Calculated properties

| compound | symmetry | system | theory | remark | surface energy [J/m2] |
|---|---|---|---|---|---|
| La<sub>2</sub>Mg | Cmcm | (0 0 1)-oriented surface, thickness t = 5.7 Å | DFT-r2SCAN | doubtful: the cells may differ in a second way, such as a distortion that only some of them made, so their differences needn't come from the stated change | 0.76 |
| MgBa<sub>2</sub>S<sub>2</sub>I<sub>2</sub> | I4/mmm | (1 0 0)-oriented surface, thickness t = 12.4 Å | PET-MAD-S 1.6 (machine-learned potential) | - | 0.50 |
| ZnMo<sub>2</sub> | P-3m1 | (10-10)-oriented surface, thickness t = 15.3 Å | DFT-r2SCAN | - | 3.17 |
| NbMoCo4 | P-3m1 | (10-10) surface, 8.1 Å film | DFT-HSE06 | doubtful: it includes the strain energy of another functional's geometry | 2.55 |
| Zr2GaC | R-3m | (11-20) surface, 6.6 Å film | DFT-PBEsol | - | 2.33 |
| CuRh<sub>4</sub> | I4/m | (1 1 0)-oriented surface, thickness t = 12.6 Å | DFT-r2SCAN | - | 2.66 |
| AgGaS2 | Pna21 | (010) surface, 4.0 Å film | DFT-HSE06 | - | 0.31 |
| Pd2AsTe | P21/c | (100) surface, 8.1 Å film | PET-OMat-S (machine-learned potential) | - | 0.27 |
| Al<sub>2</sub>Y<sub>4</sub>La | R-3m | (10-11)-oriented surface, thickness t = 9.0 Å | DFT-r2SCAN | - | 1.16 |
| NiAs-type IrSn | P63/mmc | (100) surface, 10.0 Å film | DFT-HSE06 | doubtful: it includes the strain energy of another functional's geometry | 1.63 |
| VPt7 | I4/mmm | (100) surface, 9.7 Å film | DFT-r2SCAN | - | 2.17 |
| Co<sub>7</sub>V<sub>3</sub> | C2/m | (1 0 0)-oriented surface, thickness t = 12.4 Å | DFT-PBEsol | doubtful | 3.00 |
| Sn<sub>3</sub>Cu<sub>2</sub>Au | P-3m1 | (10-10)-oriented surface, thickness t = 10.9 Å | DFT-PBEsol | - | 0.89 |
| Rb2ZrBr6 | Fm-3m | (111) surface, 6.1 Å film | DFT-r2SCAN | - | 0.07 |
| Zr2ZnN | Cmcm | (100) surface, 6.5 Å film | DFT-HSE06 | doubtful: it includes the strain energy of another functional's geometry | 2.15 |
| Nb<sub>9</sub>Ta | P4/mmm | (1 0 1)-oriented surface, thickness t = 12.8 Å | DFT-PBEsol | - | 2.66 |
| Ga<sub>2</sub>PdMn | P4/mmm | (1 1 0)-oriented surface, thickness t = 7.9 Å | DFT (LDA) | doubtful: it includes the strain energy of another functional's geometry | 1.74 |
| YLaPS | R3m | (11-20)-oriented surface, thickness t = 4.0 Å | DFT-r2SCAN | - | 1.17 |
| BeZnS2 | I-42d | (110) surface, 7.2 Å film | MS0 | doubtful: it includes the strain energy of another functional's geometry | 0.56 |
| Pt<sub>2</sub>TiScCa | I-4m2 | (1 0 0)-oriented surface, thickness t = 6.6 Å | rev-vdW-DF2 | - | 1.51 |
| Fe4CoPt2Ni | P4mm | (110) surface, 7.5 Å film | MACE-MPA-0 (machine-learned potential) | - | 2.11 |
| CrPt | P4/mmm | (101) surface, 6.5 Å film | DFT-PBEsol | not the ground state; doubtful | 2.20 |
| Al<sub>2</sub>Ti<sub>2</sub>Hf | P4/mbm | (1 0 0)-oriented surface, thickness t = 3.7 Å | optB88-vdW | doubtful: it includes the strain energy of another functional's geometry | 2.03 |
| V<sub>2</sub>MgO<sub>6</sub> | C2/c | (0 0 1)-oriented surface, thickness t = 5.4 Å | DFT-r2SCAN | - | 0.81 |